DFT results

At the optB88-vdW level, Cu substituting for Au in TiAu4Zn3 [P4/mmm] (1 in 16) (remark: doubtful: it includes the strain energy of another functional's geometry) shows a ΔE_sub of 0.37 eV. At the DFT-LDA level, S substituting for P in Ta3AsP2 [P-6m2] (1 in 8) (remark: doubtful: it includes the strain energy of another functional's geometry) shows a ΔE_sub of -0.40 eV. According to DFT (PBEsol), a Sb_Te center (site 4 of 7) in Cd2Hg4ZnTe7 [No. 8] (sublattice concentration 1/21) has a ΔE_sub of 1.42 eV. According to r2SCAN-L, a Ge_Al center in AlB2P3 [No. 25] (sublattice concentration 1/8) (remark: doubtful: it includes the strain energy of another functional's geometry) has a ΔE_sub of 1.66 eV. At the SCAN+rVV10 level, a Si_C center in silver carbonate (Ag2CO3) [No. 11] (sublattice concentration 1/6) (remark: doubtful: it includes the strain energy of another functional's geometry) shows a ΔE_sub of -3.37 eV. At the HSE06 hybrid DFT level, a Mn_Ti center in TiCoSi [No. 189] (sublattice concentration 1/9) (remark: doubtful: it includes the strain energy of another functional's geometry) shows a ΔE_sub of -0.06 eV. At the DFT (PBEsol) level, an Al_B center in SrIr2B2 [No. 70] (sublattice concentration 1/12) shows a ΔE_sub of 0.80 eV. At the HSE06 hybrid DFT level, an As_Sb center (8-fold site) in La3TiSb5 [No. 193] (sublattice concentration 1/20) shows a ΔE_sub of -0.11 eV.